## V4Mo3Os2 (P-3m1), at 8 GPa
PET-OMat-S (machine-learned potential) results
atomic volume: 14 Å³ per atom

## Ba2Au2Te2Se (C2/m)
r2SCAN results
atomic volume: 35 Å³ per atom

## ordered Hg0.75Zn0.25Te (Pmm2)
MACE-MPA-0 (machine-learned potential) results
atomic volume: 35 Å³ per atom

## Pb2LiCuS2F2 (P-4m2), -2.4% biaxial strain in the (001) plane
r2SCAN results
atomic volume: 17 Å³ per atom